Formula; Space group; Method; Energy of formation [eV/atom]; experiment
RhF3; R-3c; AM05; -1.68; formation enthalpy -143.6 kcal/mol (298 K)